We ran HSE06 on BaSbAsO₆ in #149 and found that its calculated Eg^dir is 5.205 eV.